With r2SCAN, we obtain for monoclinic K$_3$CoRh$_2$Se$_6$ (C2/m) a ΔE(VB1–VB2) of 0.00 eV.
Calculations on triclinic C$_{26}$H$_{20}$N$_2$O$_4$S$_4$ (P$\bar{1}$) with r²SCAN+rVV10 yield a ΔE(VB1–VB2) of 0.81 eV.
Calculations on orthorhombic BaY$_2$Te$_4$ (Pnma) with r²SCAN+rVV10 yield a ΔE(VB1–VB2) of 0.13 eV.
With r2SCAN, we obtain for monoclinic InAl$_2$P$_3$ (Cc) a ΔE(VB1–VB2) of 0.00 eV.